Calculated properties

| formula | system | functional | remark | barrier height for polarization switching [meV per formula unit] |
|---|---|---|---|---|
| wurtzite GaN with Y on 16.7% of the cation sites | (0001) film at +1% biaxial strain, one quasi-random Ga40Y8N48 cell, lowest unconstrained path found for polarization reversal in 48 formula units | r2SCAN+rVV10 | not checked against measurements | 86.3 |